DFT results

## Ba2Sb2Se5 [P21]
r2SCAN+rVV10 results
hole mass (along b): 1.5 m_e
hole mass (at 13° from the normal to the bc plane): 1.5 m_e
hole mass (at 13° from c): 2.4 m_e

## DyTlLiCl5 [C2/c]
r2SCAN+rVV10 results
remark: 4f levels left out
computed least direct gap: 4.65 eV
computed band gap with spin-orbit coupling: 4.40 eV
computed least direct gap with spin-orbit coupling: 4.43 eV